Simulation summary

Compound  Symmetry  Case  Method  Calculated minimum direct band gap [eV]
MgInBr3  Pnma  (010)-oriented surface, 3.9 Å film  HSEsol  4.321